Computed values

| Compound | Space group | Case | Theory | Remark | Calculated bandgap [eV] |
|---|---|---|---|---|---|
| monoclinic Lu2Ti2O7 | C2/m, No. 12 | +1.5% uniaxial strain along [001] | DFT (r2SCAN) | - | 4.08 |
| orthorhombic In3GaAs2P2 | Pmm2, No. 25 | - | HISS | - | 1.32 |
| triclinic Zn6S2Te3Se | P1, No. 1 | - | hybrid DFT (HSE06) | - | 2.22 |
| hexagonal YbHgSn | P63mc, No. 186 | +2% biaxial strain in the (0001) plane | optB86b-vdW | 4f levels left out | 0.00 |
| monoclinic In4PN3 | Cm, No. 8 | - | DFT (r2SCAN) | - | 0.00 |
| TiNBr | R-3m | on the lattice of ZrNBr | LDA (VWN) | - | 0.90 |
| rhombohedral KClF6 | R-3, No. 148 | +1.5% uniaxial strain along [11-20] | HISS | - | 4.89 |
| triclinic P8SeS3 | P1, No. 1 | - | HSE06+D3(BJ) | - | 0.72 |
| trigonal HfZr2SiC4 | P3m1, No. 156 | +0.75% biaxial strain in the (11-20) plane | DD-r²SCANH | - | 1.32 |
| monoclinic NaAgF2 | P21/m, No. 11 | -1% uniaxial strain along [100] | DFT (PBEsol) | - | 0.61 |
| Sr2ZrPdO6 | Fm-3m | - | LC-ωPBE | - | 8.80 |
| rhombohedral PtAgCu3 | R3m, No. 160 | - | hybrid DFT (HSE06) | - | 0.00 |